Computed values

crystal, symmetry, system, functional, result
ScY4Si2B8, #127, -, DFT-r2SCAN, B0 135 GPa
NiCu2O3, #59, -, DFT-r2SCAN, elongation of the Wulff shape 1.03; flatness of the equilibrium crystal shape 1.591; area-weighted mean surface energy from the Wulff construction 1.00 J m-2; formation energy at a particle size of 5 nm -0.770 eV atom⁻¹
ZnMg2S3, #36, -, r2SCAN+rVV10, B0 67 GPa
SnGe4O9, #5, -, r2SCAN+rVV10, average volume per atom 13 A^3/atom
LaPd3O4, Pm-3n, -, DFT-r2SCAN, modulus of elasticity in shear 45 GPa; Young's modulus (Y) 126 GPa
Mo2Nb2C3, #12, -, DFT-r2SCAN, B0 228 GPa
cesium tetraperoxotungstate (Cs2W(O2)4), #14, -, r2SCAN+rVV10, average volume per atom 17 A^3/atom
Ba3Lu2O6, I4/mmm, (100) surface, DFT-r2SCAN, specific surface energy 0.8 J m-2
SiSeS, P21/c, -, r2SCAN+rVV10, B0 17 GPa
YMoN3, C2/c, -, DFT-HSE06, calculated energy band gap 3.0 eV
Sc2S5O13, #2, -, r2SCAN+rVV10, B0 35 GPa
GaCoGe2, #63, -, DFT-PBEsol, ρ_calc 7.73 g/cc; energy above the convex hull of competing phases 82 meV/atom; N(EF) 0.40 per eV per atom
HgTl2SiTe4, #121, -, r2SCAN+rVV10, lowest formation energy of an AB + BA antisite defect pair 0.46 eV
VSn3Ti16O40, #1, -, DFT-r2SCAN, formation energy from the elements -3.0 eV atom⁻¹
ZnPt5P, #123, -, DFT-r2SCAN, ρ_calc 16.96 g/cc; energy above the convex hull of competing phases -44 meV/atom; E_coh per atom 5.22 eV atom⁻¹; N(EF) 0.40 per eV per atom
Ca16FeSi7O32, P1, (111) surface, DFT-r2SCAN, specific surface energy 0.9 J m-2